Relaxed structures from a DFT study of interstitial N at the C core of the Frank partial of vacancy type in SiC (P63mc)

They can include metastable forms and reference structures, such as a clean host or a free molecule. Learned potentials proposed many of the starting structures, and made any amorphous part.

The defect in the dipole's cell (C360NSi360, charge +1), relaxed in r2SCAN:
721
Lattice="15.9459 -19.0004 0.0069 16.0182 19.0004 0.1043 0 0 12.3107" pbc="T T T"
Si 17.686 -13.529 0.027
C 17.708 -11.615 0.04
C 15.94 -9.07 0.035
C 14.215 -6.499 0.037
C 10.754 -3.755 0.036
Si 21.254 -10.857 0.066
C 21.255 -8.977 0.063
Si 19.475 -8.419 0.056
Si 24.802 -8.036 0.07
C 19.491 -6.536 0.069
Si 15.998 -5.932 0.058
Si 21.245 -5.857 0.075
C 16.054 -4.063 0.084
C 21.264 -3.993 0.091
Si 12.587 -3.367 0.07
Si 17.814 -3.436 0.096
C 17.89 -1.563 0.131
C 12.726 -1.537 0.136
Si 16.153 -0.939 0.129
Si 21.367 -0.91 0.143
C 8.923 2.819 0.094
Si 5.298 3.061 0.051
C 14.28 3.4 0.129
C 19.482 3.424 0.143
Si 10.706 3.726 0.116
Si 21.238 3.992 0.141
Si 16.022 4.054 0.13
C 5.327 4.972 0.064
C 10.665 5.586 0.1
Si 7.092 5.771 0.082
C 15.999 5.928 0.112
C 21.264 5.851 0.106
Si 12.444 6.366 0.105
Si 17.762 6.574 0.109
C 7.118 7.67 0.074
C 12.462 8.245 0.091
C 17.764 8.468 0.091
Si 10.656 8.68 0.084
Si 15.988 9.08 0.09
C 10.664 10.56 0.069
Si 11.021 -0.92 0.161
C 10.998 0.875 0.19
C 16.121 0.927 0.156
Si 14.384 1.541 0.152
Si 19.537 1.554 0.203
C 21.272 0.919 0.291
Si 9.179 0.978 0.286
C 8.054 -3.406 1.416
Si 6.159 0.374 1.36
C 25.252 0.464 1.355
C 16.744 -16.737 1.528
C 13.218 -14.038 1.523
Si 15.013 -13.481 1.543
C 9.724 -11.109 1.523
Si 13.281 -10.829 1.546
C 7.948 -8.402 1.501
Si 11.525 -8.172 1.536
C 11.547 -6.295 1.543
C 6.182 -5.679 1.49
Si 8.004 -5.288 1.469
C 2.644 -2.884 1.476
Si 4.477 -2.275 1.469
Si 24.233 -1.102 1.542
C 4.401 -0.314 1.489
Si 0.738 0.337 1.501
Si 27.173 0.531 1.5
Si 2.61 2.914 1.546
C 18.588 -14.168 1.57
Si 20.366 -13.454 1.603
C 15.036 -11.566 1.559
C 20.385 -11.545 1.606
Si 18.593 -10.97 1.586
C 18.599 -9.078 1.59
C 13.274 -8.941 1.555
C 23.928 -8.743 1.609
Si 16.833 -8.449 1.58
Si 22.123 -8.293 1.605
C 16.858 -6.564 1.595
C 22.127 -6.428 1.612
Si 13.363 -5.852 1.575
Si 18.622 -5.93 1.609
Si 23.874 -5.706 1.605
C 18.663 -4.06 1.631
C 13.432 -4.003 1.606
C 23.852 -3.886 1.601
Si 15.211 -3.427 1.625
Si 20.41 -3.399 1.636
Si 9.864 -3.072 1.576
Si 25.505 -2.974 1.599
C 29.111 -2.934 1.583
C 30.863 -0.301 1.584
C 6.258 2.36 1.556
C 27.349 2.52 1.583
Si 29.167 3.029 1.606
Si 7.989 3.296 1.634
Si 23.864 3.799 1.582
C 8.008 5.207 1.621
C 23.921 5.643 1.594
C 13.356 5.83 1.646
Si 25.742 5.996 1.611
Si 9.762 6.089 1.637
Si 15.115 6.534 1.647
Si 20.406 6.51 1.642
C 9.791 7.973 1.624
Si 7.979 8.382 1.613
C 15.118 8.421 1.631
C 20.413 8.393 1.624
Si 23.988 8.71 1.611
Si 13.326 8.938 1.627
Si 18.653 9.083 1.626
C 13.321 10.839 1.611
C 18.647 10.985 1.612
Si 11.513 11.297 1.606
Si 22.206 11.407 1.609
Si 16.863 11.639 1.611
C 11.502 13.213 1.596
C 16.853 13.564 1.597
Si 13.223 14.088 1.591
Si 18.653 14.188 1.596
Si 14.968 16.758 1.583
C 15.304 -1.561 1.663
C 20.502 -1.54 1.674
C 9.978 -1.228 1.717
Si 13.581 -0.932 1.671
Si 18.745 -0.934 1.675
C 13.557 0.912 1.69
C 18.694 0.93 1.729
Si 11.813 1.482 1.714
Si 16.958 1.562 1.697
C 11.653 3.296 1.66
C 16.885 3.438 1.672
C 22.079 3.361 1.685
Si 13.394 3.979 1.662
Si 18.632 4.058 1.676
C 18.63 5.934 1.651
C 8.765 -0.146 1.921
Si 22.161 1.517 1.87
C 7.349 -0.637 2.352
Si 24.468 1.276 2.839
Si 7.216 -2.535 2.883
C 14.018 -16.688 3.041
Si 8.859 -7.883 3.041
C 8.864 -5.996 3.015
Si 5.333 -4.943 3.027
C 5.371 -2.982 3.001
C 1.686 -0.31 3.034
Si 3.507 0.335 3.042
Si 15.842 -16.085 3.065
C 15.893 -14.162 3.083
Si 17.686 -13.533 3.105
Si 12.367 -13.301 3.062
C 17.707 -11.619 3.118
C 12.378 -11.391 3.08
Si 15.934 -10.962 3.103
Si 21.258 -10.862 3.143
Si 10.633 -10.585 3.065
C 15.941 -9.071 3.113
C 21.258 -8.981 3.141
C 10.609 -8.7 3.069
Si 14.186 -8.375 3.099
Si 19.478 -8.421 3.134
Si 24.802 -8.037 3.147
C 14.217 -6.5 3.113
C 19.492 -6.537 3.146
C 24.807 -6.167 3.143
Si 15.999 -5.933 3.134
Si 10.691 -5.613 3.077
Si 26.528 -5.267 3.141
C 10.757 -3.75 3.106
Si 12.59 -3.364 3.145
Si 23 -3.312 3.138
C 26.499 -3.339 3.136
Si 28.159 -2.333 3.117
C 23.162 -1.416 3.111
C 28.047 -0.27 3.065
Si 29.938 0.359 3.114
C 3.543 2.267 3.08
Si 5.342 2.967 3.1
C 24.683 3.093 3.101
Si 26.528 3.322 3.128
C 5.351 4.909 3.125
C 26.588 5.242 3.149
Si 23.063 6.324 3.143
C 7.12 7.657 3.149
C 23.069 8.196 3.148
C 10.665 10.559 3.147
Si 14.178 11.553 3.147
C 14.155 13.495 3.133
C 19.544 13.519 3.137
Si 15.937 14.193 3.134
C 15.909 16.123 3.122
Si 17.733 16.762 3.126
Si 21.246 -5.857 3.153
C 16.055 -4.063 3.16
C 21.264 -3.993 3.168
Si 17.815 -3.436 3.173
C 17.892 -1.563 3.207
C 12.735 -1.536 3.205
Si 11.034 -0.907 3.227
Si 16.156 -0.938 3.204
Si 21.366 -0.91 3.22
C 16.125 0.927 3.23
Si 14.389 1.542 3.226
C 8.958 2.835 3.186
C 14.279 3.402 3.205
C 19.481 3.424 3.22
Si 10.718 3.732 3.198
Si 21.237 3.991 3.219
Si 16.021 4.055 3.207
C 10.673 5.589 3.179
Si 7.099 5.753 3.156
C 15.999 5.928 3.189
C 21.264 5.851 3.183
Si 12.448 6.368 3.183
Si 17.762 6.574 3.187
C 12.464 8.246 3.169
C 17.765 8.468 3.169
Si 10.657 8.678 3.162
Si 21.318 8.955 3.16
Si 15.989 9.08 3.167
C 21.308 10.847 3.151
C 15.978 10.985 3.152
Si 19.545 11.594 3.15
C 11.053 0.888 3.275
Si 19.536 1.554 3.28
C 21.271 0.919 3.369
Si 9.25 0.999 3.363
C 25.251 0.464 4.432
Si 8.004 -5.262 4.53
C 8.05 -3.374 4.46
Si 6.253 0.339 4.475
C 16.756 -16.739 4.602
C 18.594 -14.177 4.642
C 13.217 -14.037 4.6
Si 15.011 -13.481 4.619
C 15.034 -11.566 4.636
C 9.724 -11.11 4.6
Si 13.28 -10.829 4.623
C 13.274 -8.941 4.631
C 7.947 -8.407 4.578
Si 11.526 -8.172 4.611
C 11.55 -6.295 4.616
C 6.186 -5.675 4.568
Si 9.868 -3.074 4.64
C 2.646 -2.883 4.559
Si 4.484 -2.291 4.552
Si 24.232 -1.102 4.62
C 4.468 -0.327 4.562
Si 0.766 0.336 4.573
Si 27.172 0.531 4.576
C 6.309 2.329 4.638
Si 2.628 2.904 4.617
Si 20.38 -13.484 4.666
C 20.391 -11.564 4.673
Si 18.598 -10.977 4.659
C 18.602 -9.083 4.667
C 23.928 -8.745 4.685
Si 16.835 -8.452 4.657
Si 22.124 -8.292 4.681
C 16.859 -6.565 4.672
C 22.127 -6.428 4.689
Si 13.365 -5.852 4.65
Si 18.623 -5.931 4.686
Si 23.874 -5.705 4.682
C 18.663 -4.06 4.708
C 13.436 -4.003 4.68
C 23.852 -3.886 4.678
Si 15.214 -3.427 4.7
Si 20.41 -3.399 4.714
Si 25.505 -2.974 4.676
C 29.114 -2.932 4.66
C 15.311 -1.562 4.738
Si 13.59 -0.932 4.743
C 30.878 -0.301 4.659
C 27.349 2.52 4.66
Si 29.166 3.029 4.682
Si 8.017 3.304 4.714
C 11.663 3.304 4.744
C 16.883 3.438 4.75
Si 23.864 3.798 4.659
Si 13.4 3.983 4.743
C 8.013 5.209 4.703
C 23.92 5.643 4.672
C 13.36 5.833 4.725
C 18.63 5.934 4.729
Si 25.741 5.996 4.689
Si 9.766 6.091 4.715
Si 15.117 6.535 4.725
Si 20.405 6.51 4.72
C 9.793 7.973 4.703
Si 7.979 8.378 4.689
C 15.119 8.422 4.71
C 20.412 8.392 4.702
Si 23.987 8.708 4.689
Si 13.327 8.939 4.705
Si 18.653 9.083 4.705
C 13.322 10.839 4.689
C 18.647 10.985 4.693
Si 11.514 11.297 4.684
Si 22.209 11.411 4.687
Si 16.864 11.64 4.689
C 11.502 13.213 4.673
C 16.854 13.565 4.676
Si 13.224 14.089 4.669
Si 18.654 14.187 4.675
Si 14.973 16.76 4.66
C 20.502 -1.54 4.752
C 10.049 -1.241 4.783
Si 18.746 -0.934 4.752
C 13.58 0.912 4.771
C 18.693 0.929 4.806
Si 11.847 1.491 4.792
Si 16.957 1.562 4.775
C 22.079 3.361 4.763
Si 18.631 4.057 4.754
C 8.842 -0.215 4.944
Si 22.16 1.517 4.948
C 7.511 -0.73 5.289
Si 24.468 1.276 5.916
Si 7.257 -2.518 5.967
C 14.018 -16.688 6.114
Si 15.843 -16.084 6.135
Si 12.368 -13.301 6.14
Si 10.633 -10.586 6.142
C 10.61 -8.701 6.144
Si 8.86 -7.884 6.112
C 8.868 -5.999 6.08
Si 10.694 -5.616 6.15
Si 5.344 -4.931 6.106
C 5.391 -2.962 6.086
C 1.711 -0.306 6.109
C 28.047 -0.27 6.139
Si 3.555 0.342 6.137
C 15.893 -14.161 6.156
Si 17.686 -13.532 6.174
C 17.707 -11.618 6.19
C 12.378 -11.391 6.157
Si 15.934 -10.962 6.179
Si 21.258 -10.86 6.211
C 15.941 -9.071 6.19
C 21.257 -8.979 6.214
Si 14.187 -8.375 6.176
Si 19.477 -8.42 6.21
Si 24.802 -8.037 6.224
C 14.218 -6.501 6.189
C 19.491 -6.536 6.224
C 24.807 -6.167 6.22
Si 16 -5.933 6.211
Si 21.246 -5.857 6.23
Si 26.528 -5.267 6.218
C 16.056 -4.063 6.237
C 21.264 -3.993 6.246
C 10.765 -3.758 6.175
Si 12.596 -3.368 6.218
Si 23 -3.312 6.215
C 26.499 -3.339 6.213
Si 28.159 -2.333 6.193
C 23.161 -1.416 6.189
Si 29.938 0.359 6.184
C 3.559 2.269 6.155
Si 5.361 2.951 6.191
C 24.683 3.093 6.179
Si 26.528 3.322 6.205
C 5.355 4.905 6.196
C 26.588 5.242 6.226
Si 7.1 5.755 6.232
Si 23.063 6.324 6.221
C 7.12 7.659 6.227
C 12.464 8.247 6.247
C 23.069 8.196 6.226
C 17.765 8.468 6.248
Si 10.657 8.679 6.24
Si 21.318 8.955 6.237
Si 15.989 9.081 6.246
C 10.665 10.56 6.224
C 21.309 10.847 6.228
C 15.978 10.986 6.231
Si 14.178 11.553 6.225
Si 19.548 11.598 6.228
C 14.155 13.496 6.211
C 19.551 13.526 6.216
Si 15.938 14.195 6.212
C 15.911 16.126 6.201
Si 17.736 16.766 6.204
Si 17.816 -3.436 6.25
C 17.894 -1.564 6.285
C 12.756 -1.54 6.281
Si 11.062 -0.91 6.297
Si 16.159 -0.939 6.282
Si 21.365 -0.91 6.298
C 11.069 0.888 6.336
C 16.128 0.927 6.313
Si 14.394 1.542 6.309
C 8.96 2.834 6.272
C 14.28 3.401 6.287
C 19.48 3.423 6.298
Si 10.721 3.733 6.28
Si 21.237 3.991 6.297
Si 16.022 4.055 6.286
C 10.674 5.59 6.26
C 15.999 5.928 6.268
C 21.264 5.851 6.261
Si 12.449 6.369 6.261
Si 17.762 6.574 6.265
C 21.27 0.918 6.447
Si 9.266 0.997 6.413
Si 19.535 1.553 6.359
C 8.079 -3.432 7.511
C 25.252 0.464 7.509
C 6.19 -5.678 7.646
Si 8.016 -5.294 7.601
C 2.645 -2.877 7.638
Si 4.482 -2.265 7.631
Si 0.746 0.339 7.635
C 16.749 -16.736 7.671
C 18.59 -14.166 7.711
C 13.219 -14.038 7.677
Si 15.014 -13.481 7.695
Si 20.366 -13.448 7.721
C 15.036 -11.566 7.713
C 20.384 -11.541 7.738
C 9.725 -11.11 7.678
Si 18.593 -10.968 7.732
Si 13.282 -10.83 7.7
C 18.598 -9.077 7.744
C 13.276 -8.942 7.709
C 7.949 -8.405 7.655
Si 16.832 -8.448 7.735
Si 11.527 -8.175 7.688
C 11.551 -6.3 7.691
Si 13.366 -5.854 7.727
Si 9.882 -3.086 7.706
C 29.112 -2.933 7.738
Si 24.233 -1.102 7.697
C 4.431 -0.304 7.706
C 30.868 -0.3 7.727
Si 27.174 0.531 7.652
C 27.35 2.52 7.737
Si 2.617 2.916 7.683
Si 23.864 3.798 7.737
C 23.921 5.643 7.75
Si 13.223 14.089 7.747
Si 14.97 16.76 7.735
C 23.928 -8.742 7.761
Si 22.122 -8.292 7.758
C 16.857 -6.563 7.751
C 22.126 -6.428 7.767
Si 18.621 -5.93 7.764
Si 23.874 -5.705 7.759
C 18.662 -4.059 7.786
C 13.438 -4.006 7.756
C 23.852 -3.886 7.755
Si 15.215 -3.428 7.778
Si 20.41 -3.399 7.792
Si 25.505 -2.974 7.753
C 15.317 -1.563 7.817
C 20.502 -1.54 7.831
C 10.054 -1.246 7.836
Si 13.598 -0.935 7.821
Si 18.745 -0.935 7.832
C 6.283 2.405 7.759
Si 29.168 3.029 7.758
Si 8.004 3.312 7.8
C 11.658 3.3 7.828
C 16.884 3.437 7.829
C 22.079 3.361 7.84
Si 13.398 3.981 7.824
Si 18.631 4.057 7.833
C 8.013 5.216 7.783
C 13.358 5.831 7.804
C 18.63 5.934 7.807
Si 25.742 5.996 7.767
Si 9.764 6.093 7.793
Si 15.116 6.534 7.804
Si 20.406 6.51 7.798
C 9.792 7.976 7.781
Si 7.979 8.384 7.764
C 15.119 8.421 7.788
C 20.413 8.393 7.78
Si 23.988 8.709 7.766
Si 13.326 8.939 7.783
Si 18.654 9.084 7.783
C 13.321 10.839 7.767
C 18.648 10.987 7.77
Si 11.513 11.298 7.761
Si 22.209 11.409 7.764
Si 16.864 11.641 7.767
C 11.502 13.213 7.751
C 16.855 13.566 7.754
Si 18.656 14.192 7.752
C 8.844 -0.204 7.938
C 13.572 0.91 7.852
C 18.694 0.929 7.887
Si 11.834 1.486 7.871
Si 16.957 1.561 7.857
C 7.483 -0.767 8.029
Si 22.16 1.517 8.025
Si 6.127 0.482 8.202
Si 7.252 -2.555 8.93
Si 24.469 1.275 8.994
C 14.018 -16.688 9.191
Si 15.842 -16.084 9.212
C 15.895 -14.161 9.234
Si 12.369 -13.302 9.217
C 12.379 -11.391 9.235
Si 10.634 -10.586 9.22
C 10.611 -8.701 9.223
Si 8.861 -7.887 9.193
C 8.87 -6.003 9.162
Si 10.698 -5.625 9.225
Si 5.342 -4.933 9.18
C 10.772 -3.768 9.246
C 5.393 -2.957 9.151
C 1.636 -0.305 9.182
C 28.046 -0.27 9.216
Si 3.424 0.345 9.2
C 3.523 2.297 9.227
Si 5.297 3.107 9.243
Si 17.688 -13.528 9.252
C 17.709 -11.615 9.269
Si 15.934 -10.961 9.257
Si 21.253 -10.856 9.29
C 15.94 -9.07 9.268
C 21.254 -8.976 9.293
Si 14.185 -8.375 9.255
Si 19.474 -8.418 9.288
Si 24.802 -8.036 9.302
C 14.215 -6.499 9.269
C 19.49 -6.535 9.302
C 24.806 -6.167 9.298
Si 15.998 -5.931 9.291
Si 21.245 -5.857 9.308
Si 26.527 -5.267 9.296
C 16.054 -4.062 9.317
C 21.264 -3.993 9.324
Si 12.6 -3.371 9.295
Si 17.814 -3.436 9.33
Si 23 -3.312 9.293
C 26.498 -3.339 9.29
Si 28.158 -2.333 9.271
C 23.162 -1.417 9.267
Si 29.936 0.359 9.262
C 24.684 3.092 9.256
Si 26.529 3.322 9.283
C 5.322 4.998 9.26
C 26.589 5.242 9.304
C 10.668 5.587 9.338
Si 7.093 5.781 9.305
C 15.999 5.928 9.345
C 21.264 5.851 9.339
Si 23.064 6.325 9.299
Si 12.446 6.366 9.34
Si 17.762 6.574 9.343
C 7.118 7.675 9.303
C 12.462 8.245 9.325
C 23.07 8.197 9.304
C 17.764 8.468 9.325
Si 10.656 8.681 9.317
Si 21.318 8.955 9.315
Si 15.989 9.081 9.323
C 10.664 10.561 9.302
C 21.309 10.847 9.306
C 15.978 10.986 9.308
Si 14.178 11.553 9.303
Si 19.548 11.598 9.305
C 14.154 13.495 9.289
C 19.551 13.528 9.293
Si 15.936 14.194 9.289
C 15.904 16.123 9.279
Si 17.724 16.766 9.281
C 17.891 -1.563 9.366
C 12.758 -1.543 9.355
Si 11.067 -0.921 9.353
Si 16.154 -0.939 9.364
Si 21.366 -0.91 9.376
C 11.035 0.875 9.416
C 16.123 0.926 9.393
Si 14.386 1.54 9.391
Si 19.536 1.553 9.437
C 8.937 2.819 9.357
C 14.28 3.399 9.365
C 19.481 3.423 9.376
Si 10.712 3.727 9.362
Si 21.238 3.991 9.374
Si 16.022 4.054 9.365
C 21.271 0.918 9.525
Si 9.228 0.969 9.452
C 8.072 -3.385 10.585
C 25.253 0.464 10.587
Si 5.928 0.729 10.585
C 7.949 -8.404 10.734
C 6.19 -5.674 10.72
Si 8.01 -5.278 10.671
C 2.65 -2.872 10.714
Si 4.486 -2.244 10.702
C 4.313 -0.273 10.743
Si 0.727 0.34 10.728
Si 27.174 0.531 10.731
C 16.742 -16.735 10.755
C 18.588 -14.161 10.797
C 13.22 -14.038 10.755
Si 15.015 -13.481 10.774
Si 20.362 -13.441 10.824
C 15.037 -11.566 10.791
C 20.384 -11.537 10.831
C 9.725 -11.109 10.756
Si 18.592 -10.966 10.815
Si 13.282 -10.829 10.778
C 18.597 -9.076 10.822
C 13.274 -8.941 10.788
C 23.927 -8.74 10.841
Si 16.831 -8.448 10.813
Si 22.121 -8.292 10.837
Si 11.526 -8.172 10.768
C 16.856 -6.563 10.829
C 22.126 -6.428 10.845
C 11.547 -6.294 10.775
Si 13.363 -5.852 10.809
Si 18.621 -5.93 10.842
Si 23.873 -5.705 10.837
C 13.431 -4.003 10.841
C 23.852 -3.886 10.833
Si 9.898 -3.112 10.779
Si 25.505 -2.974 10.831
C 29.11 -2.934 10.816
Si 24.233 -1.102 10.775
C 30.858 -0.301 10.813
C 27.35 2.52 10.815
C 6.176 2.586 10.799
Si 2.607 2.922 10.772
Si 29.168 3.028 10.837
Si 23.865 3.799 10.815
C 23.921 5.643 10.827
Si 25.743 5.996 10.845
Si 7.977 8.386 10.845
Si 23.989 8.709 10.845
C 13.32 10.838 10.844
C 18.648 10.987 10.847
Si 11.513 11.298 10.839
Si 22.21 11.409 10.841
Si 16.864 11.641 10.844
C 11.501 13.213 10.829
C 16.856 13.568 10.831
Si 13.222 14.088 10.824
Si 18.656 14.195 10.828
Si 14.966 16.758 10.815
C 18.662 -4.059 10.864
Si 15.211 -3.427 10.859
Si 20.41 -3.399 10.87
C 15.303 -1.561 10.9
C 20.502 -1.54 10.908
C 10.086 -1.284 10.894
Si 13.579 -0.935 10.906
Si 18.745 -0.935 10.91
C 13.553 0.909 10.931
Si 16.957 1.561 10.933
Si 7.968 3.338 10.865
C 11.656 3.293 10.902
C 16.885 3.437 10.906
C 22.08 3.361 10.918
Si 13.395 3.978 10.899
Si 18.632 4.057 10.91
C 8.003 5.232 10.855
C 13.356 5.829 10.881
C 18.63 5.934 10.885
Si 9.759 6.097 10.87
Si 15.115 6.533 10.881
Si 20.406 6.51 10.875
C 9.791 7.978 10.858
C 15.118 8.42 10.865
C 20.412 8.393 10.857
Si 13.325 8.938 10.861
Si 18.653 9.084 10.86
C 8.894 -0.344 11.028
C 18.694 0.929 10.964
Si 11.808 1.478 10.952
Si 22.161 1.517 11.103
C 7.739 -0.813 11.701
N 6.795 0.148 12.003
Si 7.309 -2.667 12.141
Si 24.47 1.275 12.072
C 8.859 -5.986 12.244
C 5.413 -2.949 12.23
C 14.016 -16.688 12.272
Si 15.84 -16.084 12.296
C 15.893 -14.161 12.315
Si 12.369 -13.301 12.295
C 12.379 -11.391 12.313
Si 15.934 -10.961 12.336
Si 10.633 -10.584 12.298
C 10.608 -8.697 12.302
Si 14.185 -8.374 12.333
Si 8.858 -7.879 12.271
Si 10.69 -5.616 12.314
Si 5.341 -4.939 12.256
Si 28.157 -2.334 12.349
C 23.162 -1.417 12.345
C 1.644 -0.305 12.274
C 28.044 -0.271 12.297
Si 3.444 0.347 12.289
Si 29.932 0.359 12.346
C 3.519 2.289 12.318
C 24.684 3.092 12.334
C 24.806 -6.167 12.376
Si 26.527 -5.268 12.374
Si 23.001 -3.312 12.371
C 26.498 -3.339 12.369
Si 26.529 3.322 12.361
C 26.589 5.242 12.382
Si 23.064 6.325 12.376
C 23.07 8.197 12.382
Si 21.318 8.954 12.392
C 21.308 10.847 12.382
C 15.978 10.985 12.385
Si 14.177 11.553 12.38
Si 19.548 11.597 12.382
C 14.154 13.495 12.366
C 19.551 13.528 12.369
Si 15.935 14.193 12.367
C 15.904 16.123 12.355
Si 17.723 16.766 12.359
